r2SCAN predicts that ordered Sr0.5Ca0.5AgCuSi2 in C222 has a lattice parameter a of 5.990 Å, a unit cell dimension b of 10.21 Å, a unit-cell parameter c of 5.951 Å, a mass density of 5.320 g/cm^3 and a nearest-neighbor distance averaged over all atoms of 2.584 Å.